DFT results

YPdZnGe2 (space group I-4m2) by MACE-MPA-0 (machine-learned potential) → Voigt–Reuss–Hill shear modulus 36.67 GPa, Young's modulus (Voigt–Reuss–Hill average) 97.67 GPa, C11 147.5 GPa, C12 61.23 GPa, C13 76.14 GPa, C33 151.2 GPa
Au2ZnGeS4 (space group I-42m), lattice fixed to that of Ag2ZnGeS4 by r2SCANh → calculated bandgap energy 0.66 eV
Pb4HgSTe4 (space group R3m) by r2SCAN meta-GGA (remark: without LO-TO splitting) → maximum zone-center phonon frequency (no LO-TO splitting) 188 cm-1
CdSbO2Cl (space group P2_1/m) by PBEsol+D3(BJ) → calculated min. direct gap 2.512 eV
SrPdO3 (space group P6_3mc) by PBEsol+DMFT → long-time d-shell moment in the paramagnet (maximum over sites) 0.000 Bohr magnetons, largest unscreened (instantaneous) d-shell local moment 1.105 Bohr magnetons
ordered Hf0.5Zr0.5S1.5Te0.5 (space group P3m1) by optB86b-vdW → N(E) within ~0.2 eV of E_F 0.245 states/eV per atom
hexagonal β-CuCNS, -0.5% (10-10) biaxial strain by DFT (PBEsol) → static relative permittivity 5.7
ordered In0.2Al0.8As0.2Sb0.8 (space group R3m) by HSE06 hybrid DFT (remark: doubtful: it includes the strain energy of another functional's geometry) → ΔH_f -0.30 eV/atom
Zn2HgS3 (space group I2_12_12_1) by r2SCAN meta-GGA (remark: doubtful) → directionally averaged hole effective mass (harmonic mean) 0.409 m_e
ordered In0.25Ga0.25Al0.5N (space group C2/m) by revTPSS → calculated min. direct gap 2.357 eV
β′-MoO3, +4.5% shear, axes [010] and [001] by r2SCAN meta-GGA → shortest Mo–neighbor distance in the first coordination shell 1.719 Å, maximum distance from Mo to its first-shell neighbors 2.290 Å
Mn3CdTe4 (space group P-43m) by r2SCAN meta-GGA (remark: not the ground state) → ω_max(Γ) of the simulation cell 185.9 cm-1, maximum local spin moment 4.609 Bohr magnetons, E_mix (ref. CdTe and MnTe, both F-43m) -7.939 meV per atom